U4N4ICl3 (space group I4mm) was studied in SevenNet-l3i5 (machine-learned potential), where its E_form equals -1.58 eV/atom. Within PBEsol, Ag4Cu5 (space group I4/mmm, no. 139) is found to have an E_form of 0.09 eV/atom. Within rMS-RPBEl, ZnCu2SiSe4 (space group P1, no. 1) (remark: doubtful: it includes the strain energy of another functional's geometry) is found to have an E_form of -0.30 eV/atom. Within WC, AgTl3H4 (space group Imm2, no. 44) is found to have an E_form of 0.29 eV/atom. Sc3CAs (space group Cmcm, no. 63) was studied in HSE06 (remark: doubtful: it includes the strain energy of another functional's geometry), where its E_form equals -1.03 eV/atom. Sn2ZnBeAs4 (space group I-42m, no. 121) was studied in PBEsol, where its E_form equals -0.15 eV/atom. Within PBEsol, SrAu2Ge2 (space group P4/nmm) is found to have an E_form of -0.54 eV/atom. Within LDA, Ga4Co6FeMn (space group I4/mmm, no. 139) (remark: doubtful: it includes the strain energy of another functional's geometry) is found to have an E_form of -0.21 eV/atom. Within r2SCAN, AlInCu2Te4 (space group I-4, no. 82) is found to have an E_form of -0.39 eV/atom. Ga6In6As11P (space group Amm2, no. 38) was studied in HSE06, where its E_form equals -0.33 eV/atom. Within r2SCAN+D3(BJ)-ATM, Cu5P2 (space group Ibam, no. 72) is found to have an E_form of -0.05 eV/atom. Ge2Sb2SeTe4 (space group Cm, no. 8) was studied in rMS-RPBEl (remark: doubtful: it includes the strain energy of another functional's geometry), where its E_form equals -0.07 eV/atom. FeRu2Ti3 (space group P4/mmm, no. 123) was studied in PBEsol, where its E_form equals -0.65 eV/atom. Ca2SrN2 (space group P-3m1, no. 164) was studied in PBEsol, where its E_form equals -0.75 eV/atom. Within r2SCAN, HfCu2Sr2Se5 (space group C2/m, no. 12) is found to have an E_form of -1.46 eV/atom. Within N12, Bi2Se3O10 (space group C2/c) (remark: doubtful: it includes the strain energy of another functional's geometry) is found to have an E_form of -0.99 eV/atom.